First-principles data

Crystal & Case & Functional & Distance between the boron solute and its closest copper neighbor [angstrom] & Bader charge of solute B [e] & Boron solute atomic volume from Voronoi analysis [Å3] \\
\hline
B at the fcc Cu Σ17(410)[001] symmetric tilt grain boundary & site of lowest segregation energy, one solute atom per 0.79 nm² & DFT (r2SCAN) & 2.11 & -0.35 & 8.3 \\